Calculated properties

Q: What does AM05+SOC give for PbSnGe₂ in No. 26 (ε_biax = +1.6% in the (001) plane)?
A: The average DOS within approximately ±0.2 eV of the Fermi level is 0.097 states/eV per atom.

Task: estimate the PET-OMAD-S (machine-learned potential) result for GaPtYSr in No. 38.
Answer: bulk modulus 49 GPa

Q: What does PET-OMat-S (machine-learned potential) give for HfZr3V4Ge4 in I4mm?
A: The bulk modulus is 147 GPa.

Task: estimate the DFT (LDA) result for WP in P-6m2.
Answer: average DOS within approximately ±0.2 eV of the Fermi level 0.396 states/eV per atom and mean Fermi velocity ⟨v_F⟩ 6.634 10⁵ m/s

Task: estimate the DFT-PBEsol result for GaInMg₃O₆ in No. 160 (remark: doubtful).
Answer: reciprocal of the direction-averaged inverse hole effective mass 2.191 m₀

Q: What does TASK give for CoVSi in No. 216 (ε_biax = +1.6% in the (001) plane)?
A: The computed E_g^dir is 1.409 eV.

Task: estimate the HSE12 result for PdAuIn2 in P-3m1 (-1.5% biaxial strain in the (0001) plane).
Answer: computed band gap E_g 0.00 eV

Q: What does DFT-PBEsol give for Cs2PbH4 in I4/mmm (remark: without LO-TO splitting)?
A: The highest Γ-point phonon frequency is 893 cm-1.

Task: estimate the DFT-HSE06 result for D03 AlCu₃.
Answer: average DOS within approximately ±0.2 eV of the Fermi level 0.221 states/eV per atom and mean Fermi velocity ⟨v_F⟩ 14.40 10⁵ m/s

Q: What does rMS-RPBEl give for ZrTi₂C₃ in No. 71?
A: The average DOS within approximately ±0.2 eV of the Fermi level is 0.143 states/eV per atom.

Q: What does DFT-PBEsol give for Rb3AlGa2O6 in C2/m?
A: The avg. NN distance at the Rb site (6 neighbors) is 2.753 angstrom.

Task: estimate the rev-vdW-DF2 result for Ge₃BiGaTe₆ in No. 160.
Answer: average DOS within approximately ±0.4 eV of the Fermi level 0.322 states/eV per atom